Calculated properties

Task: estimate the HSE06 result for a W-on-In substitution in wurtzite indium(III) nitride (with the pure elements as reservoirs) (remark: an unsure finite-size correction; a hybrid suits this metal reservoir poorly; not checked against measurements).
Answer: formation energy ΔE$_{f}$ with the Fermi level at the center of the bandgap -3.39 eV, favored charge state for the Fermi level at the gap center 3 e and E$_{f}$(q = +3, E$_{F}$ = E$_{VBM}$) -4.41 eV

Q: What does HSE06 give for a substitutional Cl impurity in germanium-I (with the pure elements as reservoirs) (remark: an unsure finite-size correction; not checked against measurements)?
A: The formation energy ΔE$_{f}$ with the Fermi level at the center of the bandgap is 2.51 eV, the favored charge state for the Fermi level at the gap center is 0.00 e, the E$_{f}$(q = +1, E$_{F}$ = E$_{VBM}$) is 2.22 eV and the E$_{f}$(q = 0, E$_{F}$ = E$_{VBM}$) is 2.51 eV.

Q: What does r²SCAN+rVV10 with HSE06 band edges give for interstitial Mo in wurtzite CdS (space group P63mc) (with the pure elements as reservoirs) (remark: a lower state may be missing; an unsure finite-size correction; not checked against measurements)?
A: The formation energy ΔE$_{f}$ with the Fermi level at the center of the bandgap is 2.61 eV and the favored charge state for the Fermi level at the gap center is 3 e.

Task: estimate the rev-vdW-DF2 with HSE06 band edges result for a Ni-on-Sr substitution in tausonite (STO) (with the pure elements as reservoirs) (remark: not checked against measurements).
Answer: formation energy ΔE$_{f}$ with the Fermi level at the center of the bandgap 6.50 eV and favored charge state for the Fermi level at the gap center 0.00 e

Q: What does rev-vdW-DF2 with HSE06 band edges give for Fe on In's site in InAl7N8 (space group Cm) (an ordered alloy, with the pure elements as reservoirs) (remark: not checked against measurements)?
A: The formation energy ΔE$_{f}$ with the Fermi level at the center of the bandgap is 0.07 eV and the favored charge state for the Fermi level at the gap center is 0.00 e.

Q: What does HSE06 give for a Sn-on-Y substitution in YAG (yttrium aluminum garnet) (space group No. 230) (with the pure elements as reservoirs) (remark: a hybrid suits this metal reservoir poorly; not checked against measurements)?
A: The formation energy ΔE$_{f}$ with the Fermi level at the center of the bandgap is 6.92 eV, the favored charge state for the Fermi level at the gap center is 1 e, the E$_{f}$(q = +1, E$_{F}$ = E$_{VBM}$) is 3.77 eV and the E$_{f}$(q = -1, E$_{F}$ = E$_{VBM}$) is 11.57 eV.

Task: estimate the HSE06 result for H in an interstitial position in wurtzite beryllia (with the pure elements as reservoirs) (remark: not checked against measurements).
Answer: formation energy ΔE$_{f}$ with the Fermi level at the center of the bandgap 2.74 eV, favored charge state for the Fermi level at the gap center 1 e, E$_{f}$(q = +1, E$_{F}$ = E$_{VBM}$) -2.04 eV and E$_{f}$(q = -1, E$_{F}$ = E$_{VBM}$) 8.96 eV

Task: estimate the r²SCAN with HSE06 band edges result for interstitial Na in B-Nb2O5 (space group C2/c) (with the pure elements as reservoirs) (remark: a lower state may be missing; not checked against measurements).
Answer: formation energy ΔE$_{f}$ with the Fermi level at the center of the bandgap -2.37 eV and favored charge state for the Fermi level at the gap center 1 e

Q: What does HSE06 give for interstitial Na in zinc-blende GaP (space group F-43m) (with the pure elements as reservoirs) (remark: a lower state may be missing; not checked against measurements)?
A: The formation energy ΔE$_{f}$ with the Fermi level at the center of the bandgap is 1.46 eV, the favored charge state for the Fermi level at the gap center is 1 e and the E$_{f}$(q = +1, E$_{F}$ = E$_{VBM}$) is 0.33 eV.

Q: What does rev-vdW-DF2 with HSE06 band edges give for a Pb-on-Hf substitution in HZO (HfZrO$_{4}$) (space group No. 2) (an ordered alloy, with the pure elements as reservoirs) (remark: not checked against measurements)?
A: The formation energy ΔE$_{f}$ with the Fermi level at the center of the bandgap is 8.64 eV and the favored charge state for the Fermi level at the gap center is 0.00 e.

Q: What does HSE06 give for Mn in an interstitial position in c-silicon (with the pure elements as reservoirs) (remark: a lower state may be missing; a hybrid suits this metal reservoir poorly; not checked against measurements)?
A: The formation energy ΔE$_{f}$ with the Fermi level at the center of the bandgap is 1.26 eV, the favored charge state for the Fermi level at the gap center is 1 e, the E$_{f}$(q = +2, E$_{F}$ = E$_{VBM}$) is 0.29 eV, the E$_{f}$(q = +1, E$_{F}$ = E$_{VBM}$) is 0.69 eV and the E$_{f}$(q = 0, E$_{F}$ = E$_{VBM}$) is 1.65 eV.

Q: What does HSE06 give for a Zn-on-Ca substitution in fluorite calcium fluoride (with the pure elements as reservoirs) (remark: not checked against measurements)?
A: The formation energy ΔE$_{f}$ with the Fermi level at the center of the bandgap is 5.40 eV, the favored charge state for the Fermi level at the gap center is 0.00 e, the E$_{f}$(q = 0, E$_{F}$ = E$_{VBM}$) is 5.40 eV and the E$_{f}$(q = -2, E$_{F}$ = E$_{VBM}$) is 20.67 eV.

Task: estimate the r²SCAN with HSE06 band edges result for Fe on Si's site in Si2ON2 (space group Cmc21) (with the pure elements as reservoirs) (remark: not checked against measurements).
Answer: formation energy ΔE$_{f}$ with the Fermi level at the center of the bandgap 3.93 eV and favored charge state for the Fermi level at the gap center -1 e

Q: What does HSE06 give for a Co-on-Si substitution in zinc-blende GeSi (space group No. 216) (with the pure elements as reservoirs) (remark: a hybrid suits this metal reservoir poorly; not checked against measurements)?
A: The formation energy ΔE$_{f}$ with the Fermi level at the center of the bandgap is 1.53 eV, the favored charge state for the Fermi level at the gap center is -1 e, the E$_{f}$(q = 0, E$_{F}$ = E$_{VBM}$) is 1.72 eV, the E$_{f}$(q = -1, E$_{F}$ = E$_{VBM}$) is 2.08 eV and the E$_{f}$(q = -2, E$_{F}$ = E$_{VBM}$) is 2.87 eV.

Task: estimate the r²SCAN with HSE06 band edges result for Ru on B's site in Al7BN8 (space group Cm) (an ordered alloy, with the pure elements as reservoirs) (remark: not converged with the cell's size; not checked against measurements).
Answer: formation energy ΔE$_{f}$ with the Fermi level at the center of the bandgap 3.53 eV and favored charge state for the Fermi level at the gap center 0.00 e

Task: estimate the rev-vdW-DF2 with HSE06 band edges result for Ru on Sc's site in ScAl7N8 (space group Cm) (an ordered alloy, with the pure elements as reservoirs) (remark: not checked against measurements).
Answer: formation energy ΔE$_{f}$ with the Fermi level at the center of the bandgap 6.08 eV and favored charge state for the Fermi level at the gap center 1 e